First-principles data

| compound | symmetry | method | remark | calculated band-gap energy [eV] |
|---|---|---|---|---|
| AcPtSn | P21/c | r²SCAN+rVV10 | - | 0.00 |
| alpha-LiAlO2 | R-3m | HSE | - | 8.43 |
| SmPtP | P-6m2 | r²SCAN | 4f levels left out | 0.00 |
| EuMg2 | P63/mmc | r²SCAN | - | 0.00 |